Simulation summary

crystal	symmetry	case	method	remark	heat of solution at saturation [eV]	change of volume [Å³ per solute atom]
Cu9Ga4	P-43m	dilute Al solute	r2SCAN meta-GGA	it replaces Cu	-0.14	2.5